First-principles data

Task: estimate the PBE result for a Sn2Mo(0001) slab (P6222, No. 180) (thickness t = 9.8 Å).
Answer: work function 4.30 eV